Im-3m Li(111) on I4mm Pb2ZrTiO6(110) [perovskite (100)] was studied in r2SCAN+rVV10 (remark: this method failed a lab check: work of separation), where its work of separation equals 2.36 J/m².
C2/c Nb2O5(100) on I4/mmm Bi2O2Te(112) was studied in r2SCAN+rVV10, where its work of separation equals 0.45 J/m², its shortest distance across equals 2.36 Å and its interface dipole equals 0.60 eV.
Within r2SCAN with HSE06 band edges, YIr$_2$ on top of GaN(0001) (remark: this method failed its lab check) is found to have an electron barrier of 1.56 eV and a hole barrier of 1.59 eV.
orthorhombic perovskite CaMnO$_3$(010) with a tetragonal NbAs(001) overlayer was studied in r2SCAN+rVV10 with HSE06 band edges (remark: this method failed a lab check: a barrier's change between two metals on one substrate), where its electron barrier equals -0.37 eV and its hole barrier equals 2.28 eV.
P63/mmc GaSe(0001) on Fm-3m SrSe(100) was studied in r2SCAN+rVV10 with HSE06 band edges, where its valence offset (film less substrate) equals -0.42 eV and its conduction offset (film less substrate) equals -1.56 eV.
Within r2SCAN with HSE06 band edges, V3Rh on GaP(001) (remark: this method failed its lab check) is found to have an electron barrier of 1.34 eV and a hole barrier of 0.89 eV.
TaNi2 on Si(111) was studied in r2SCAN meta-GGA, where its interface energy equals -0.23 J/m².
P4/mmm BaNb7O9(001) on I-42d AgGaS2(101) was studied in r2SCAN+rVV10 with HSE06 band edges (remark: this method failed a lab check: a barrier's change between two metals on one substrate), where its electron barrier equals 1.10 eV and its hole barrier equals 1.18 eV.